Calculated properties

Compound & Symmetry & System & Theory & Remark & Result \\
\hline
rhombohedral CaCu$_{4}$As$_{2}$ & No. 166 & - & r²SCAN & - & enthalpy of formation -0.41 eV/atom \\
IrPtGeSi & Pmn21 & - & BEEF-vdW & - & enthalpy of formation -0.51 eV/atom \\
tetragonal MgNi$_{2}$Ga & No. 123 & - & GGA-PBEsol & - & lowest optical phonon frequency at Γ (imaginary shown as negative) 155.4 1/cm \\
Ca4GaP & P4/mmm & - & PET-MAD-S 1.6 (machine-learned potential) & - & C$_{44}$ 15.35 GPa; Poisson's ratio from the Hill-averaged bulk and shear moduli 0.282; polycrystalline P-wave velocity 4.921 km s⁻¹; transverse sound velocity v$_{t}$ of the polycrystalline aggregate 2.711 km s⁻¹; Debye temperature (elastic) 290.8 K \\
WZrS2Se2 & P3m1 & - & HSE06+D3(BJ) & - & enthalpy of formation -1.06 eV/atom \\
WPtAu & P4/nmm & - & HISS & - & computed band-gap energy 0.00 eV \\
hexagonal AuZn$_{2}$Ge & No. 194 & - & r2SCAN+rVV10 & doubtful: it includes the strain energy of another functional's geometry & enthalpy of formation 0.16 eV/atom \\
tetragonal TlPO$_{4}$ & No. 82 & - & GGA-PBEsol & doubtful & directional harmonic mean hole mass ⟨1/m$_{h}$*⟩⁻¹ 2.941 m₀ \\
β-CsSiH$_{3}$ & - & - & LDA & - & conduction-band effective mass 0.96 m₀ \\
monoclinic SnTe$_{2}$ & No. 14 & - & rVV10 & without LO-TO splitting & highest Γ-point phonon frequency 173 1/cm \\
TaWCu2 & Pm & - & LDA & - & volume 13.7 A^3/atom \\
ScAlN2 & Cmmm & - & TASK & - & computed band-gap energy 1.69 eV \\
orthorhombic B$_{4}$PAs$_{2}$Sb & No. 25 & - & GGA-PBEsol & without LO-TO splitting & highest Γ-point phonon frequency 723 1/cm \\
monoclinic Na$_{2}$K$_{3}$Br$_{5}$ & No. 12 & lattice fixed to that of Na$_{2}$Tl$_{3}$Br$_{5}$ & evGW0@r2SCAN & - & computed band-gap energy 7.16 eV \\
Hf2Ta3N4 & P-3m1 & - & GGA-PBEsol & - & bulk elastic modulus 301 GPa \\
CdAs2 & I4122 & +0.8% uniaxial strain along [001] & r²SCAN & - & strain energy 0.334 meV/atom; uniaxial stress (+ tensile, − compressive) 0.526 GPa \\
orthorhombic GaAl$_{3}$P$_{3}$Sb & No. 38 & - & GGA-PBEsol & - & directional harmonic mean hole mass ⟨1/m$_{h}$*⟩⁻¹ 0.195 m₀; G$_{VRH}$ 41.23 GPa; Young's modulus (Voigt–Reuss–Hill average) 104.7 GPa; Poisson's ratio from the Hill-averaged bulk and shear moduli 0.269; Vickers hardness H$_{V}$ from an empirical formula 6.226 GPa \\
V3In & Pm-3n & - & vdW-DF3-opt1 & - & enthalpy of formation 0.15 eV/atom \\
tetragonal PdIn$_{2}$ & No. 129 & - & GGA-PBEsol & - & volume 20.4 A^3/atom \\
trigonal BeZn$_{5}$Te$_{6}$ & No. 156 & - & HSE & - & computed direct band gap 2.384 eV \\
orthorhombic Sc$_{3}$SeTe$_{2}$ & No. 71 & - & r²SCAN & - & density of electronic states g(E) within roughly 0.2 eV on either side of the Fermi level 0.612 states/eV per atom \\
tetragonal Pb$_{3}$HfTi$_{2}$O$_{9}$ & No. 99 & - & MACE-MPA-0 (machine-learned potential) & - & lowest optical phonon frequency at Γ (imaginary shown as negative) 13.89 1/cm \\
tetragonal GaAlP$_{2}$ & No. 115 & +0.5% equibiaxial strain in (001) & GFN1-xTB (tight binding) & - & volume 22.0 A^3/atom \\
K2CdZnF6 & Fm-3m & - & GGA-PBEsol & - & bulk elastic modulus 71 GPa \\